We ran r2SCAN+rVV10 on TiTeS (R-3m) and found that its nearest neighbours (Ti–S) is 2.40 Å and its nearest neighbours (Ti–Te) is 2.79 Å.
We ran r²SCAN on the (0001) face of TiFe₆Ge₆ (P6/mmm) (terminated by Ge over 3 Fe) and found that its work function is 5.12 eV.
When K and Rb on each other's sites in RbKS (Pnma) (charge: 0) is calculated with r2SCAN+rVV10, the energy to exchange two nearby atoms is 0.20 eV.
We ran r²SCAN on the (001) face of Pd₅SnP (P4/mmm) (terminated by 2 Pd over P and, on the other side, terminated by PdSn over 2 Pd) and found that its mean surface energy is 1.29 J/m² and its mean tensile surface stress averaged over directions is 2.1 N/m.
We ran r²SCAN on the (10-10) face of magnesium imide (MgNH) (P6/m) (terminated by H over MgN) and found that its filled surface states above valence top is 0.20 eV and its tensile surface stress averaged over directions is 0.2 N/m.
We ran DD-RSH-CAM on interstitial H in Cd4BeS5 (I-4) and found that its transition level above valence band (+1/-1) is 2.54 eV and its transition level below conduction band (+1/-1) is 0.60 eV.
When the (110) face of SrCu₉Sn₄ (I4/mcm) (terminated by half a plane of Sr over Sn) is calculated with r²SCAN, the work function is 3.39 eV.
We ran r²SCAN on a dilute Ag solute in Ti₂CN (P4/mmm) (remark: it replaces Ti) and found that its heat of solution at saturation is 4.96 eV and its change of volume is 6.4 Å³ per solute atom.